DFT results

DFT-PBEsol gives GeSn2SiO8 (space group Cmm2) a bulk modulus of 218 GPa.

DFT-HSE06 predicts that SrZn₂Ga (space group R-3m, No. 166) has a bulk modulus of 41 GPa.

PET-OMat-S (machine-learned potential) gives Nb₄SiCN₂ (space group Pmm2, No. 25) a bulk modulus of 230 GPa.

DFT-PBEsol gives Fe₂Ni₃Ag (space group P4/mmm, No. 123) a bulk modulus of 191 GPa.

DFT-HSE06 gives RbKH₂I₄ (space group I222, No. 23) a bulk modulus of 9 GPa.

DFT-PBEsol gives NiCo₂Ga₃ (space group P4/mmm, No. 123) a bulk modulus of 192 GPa.

DFT-r2SCAN gives Eu₂Ag₂Al (space group Immm, No. 71) a bulk modulus of 49 GPa.

DFT-PBEsol gives Ni₂AuAl (space group P4/mmm, No. 123) a bulk modulus of 193 GPa.

DFT-PBEsol gives Mn3MoRu2 (space group P4/mmm) (remark: doubtful) a bulk modulus of 237 GPa.

PET-OMAD-S (machine-learned potential) predicts that Ga6AsP2Sb3 (space group C2/m) has a bulk modulus of 68 GPa.

SevenNet-0 (machine-learned potential) gives Rb2AuCuSe2 (space group C2/m) a bulk modulus of 16 GPa.

DFT (LDA) predicts that AgSF₆ (space group Fm-3m, No. 225) has a bulk modulus of 65 GPa.

HSE12s gives Co₆SiGe (space group Fm-3m, No. 225) a bulk modulus of 143 GPa.

MACE-MPA-0 (machine-learned potential) gives Lu₂Si₂O₇ (space group Fd-3m, No. 227) a bulk modulus of 224 GPa.

PET-OMAD-S (machine-learned potential) gives Sc4Ga7Si (space group Cm) a bulk modulus of 77 GPa.

SevenNet-l3i5 (machine-learned potential) predicts that Au₂Ag₂SnSb (space group I4mm, No. 107) has a bulk modulus of 90 GPa.